Computed values

Compound, Symmetry, System, Method, Remark, Result
LaGa₂Si₂, P-3m1, -, HSEsol+SOC, -, volume 21.2 Å³ per atom
BAl₂InN₃P, Amm2, -, r2SCAN, -, formation energy -0.76 eV per atom
HfZr₂, P6/mmm, "biaxially strained by -1.5% in the (0001) plane, cell otherwise fixed", rev-vdW-DF2, -, "density of states within about 0.2 eV of the Fermi level 0.729 states/eV per atom; mean Fermi velocity 4.099 10⁵ m/s; energy relative to the unstrained cell 8.296 meV/atom; mean in-plane stress, positive in tension -4.165 GPa"
CsCl-type CoGa, -, +3% equibiaxial strain in (111), LDA, -, calculated band gap 0.00 eV
Ge₃S₂Se₂Te₂, P3m1, -, rVV10, -, density of states within about 0.2 eV of the Fermi level 0.503 states/eV per atom
Li3BrI2, Imm2, -, r2SCAN, -, static dielectric constant 4.9
Cd₂Al₂O₅, R3m, -, r2SCAN, -, density 5.668 g/cm³; mean distance to the nearest neighbour 1.976 Å; lattice constant a 3.162 Å; lattice constant c 36.41 Å; mean distance from the Al site to its first shell of neighbours 1.951 Å
La₄Se₅S, Pm, -, DD-RSH-CAM, -, calculated smallest direct gap 1.727 eV
NbAl₅, Cm, -, GAM, -, density of states within about 0.2 eV of the Fermi level 0.401 states/eV per atom
Sr₂Ag₃AuAl₆, P-6m2, -, MS-PBEl, -, calculated band gap 0.00 eV
Cu₄SnGeS₆, Cm, -, PBEsol, -, volume 18.7 Å³ per atom
CaPt₃B, P4mm, -, HSEsol, -, density of states within about 0.2 eV of the Fermi level 0.265 states/eV per atom
SrMg3S4, P4/mmm, -, HSE06, -, formation energy -1.62 eV per atom
YScV₂O₈, I-4, -, LDA, -, shear modulus (Hill average) 58.18 GPa; Young's modulus (Hill average) 157.3 GPa; highest zone-centre vibration of the computed cell 842.6 cm⁻¹; energy of mixing from ScVO4 and YVO4 in the I41/a structure 12.32 meV/atom; Poisson's ratio (Hill average) 0.352; longitudinal speed of sound in a polycrystal 7.321 km/s
Sb₂Se₂Te, R3m, -2.4% uniaxial deformation along [1-100], LDA, -, "energy relative to the unstrained cell 3.365 meV/atom; uniaxial stress, positive in tension -1.609 GPa"
MgHg4Se5, I-4m2, -, PBEsol, -, formation energy -0.40 eV per atom
CaZn₃Al, I4mm, -, optB88-vdW, -, density of states within about 0.2 eV of the Fermi level 0.422 states/eV per atom
Sr₂PdPtGe₆, Amm2, -, r2SCAN, -, calculated band gap 0.00 eV
Sn₄CGe₃, P3m1, -, r2SCAN, -, volume 25.4 Å³ per atom
Sr₄N₂BrI, R-3m, -, PBEsol, without LO-TO splitting, highest zone-center phonon frequency 421 cm⁻¹
Na₃PSe₃S, R3m, -, PBEsol, doubtful: two programs disagree under PBEsol, Poisson's ratio (Hill average) 0.329; transverse speed of sound in a polycrystal 1.641 km/s; elastic Debye temperature 192.3 K
Ni₂SnSb, P-6m2, "biaxially strained by +2.4% in the (0001) plane, cell otherwise fixed", PBEsol, -, "resistivity times mean free path, ρλ (in the basal plane) 8.052 10⁻¹⁶ Ω m²; resistivity times mean free path, ρλ (along c) 18.15 10⁻¹⁶ Ω m²; energy relative to the unstrained cell 16.60 meV/atom; mean in-plane stress, positive in tension 6.354 GPa"
Sc2Ru2Al, Immm, +1.6% biaxial strain in the (001) plane, PBEsol, -, "density of states within about 0.2 eV of the Fermi level 0.645 states/eV per atom; energy relative to the unstrained cell 7.065 meV/atom; mean in-plane stress, positive in tension 4.099 GPa"
Os₃Al, Fm-3m, -, revTPSS, -, density of states within about 0.2 eV of the Fermi level 1.024 states/eV per atom; mean Fermi velocity 2.543 10⁵ m/s